Computed values

Formula, Symmetry, Case, Functional, Result
MgScInS4, "Imma, no. 74", "substitutional As on the S site (AsS) (next to 1 In, 2 Mg and 1 Sc), sublattice concentration 1/16", r2SCAN meta-GGA, lattice parameter along the a axis 7.507 Å; b lattice parameter 7.647 Å; unit cell dimension c 10.80 Å; mean distance between the dopant and its 4 nearest neighbours 2.677 Å; change in cell volume per atom 1.380 %
InGa3P2As2, "P-4m2, no. 115", -, r2SCAN meta-GGA, lattice parameter along the a axis 3.998 Å; unit cell dimension c 11.40 Å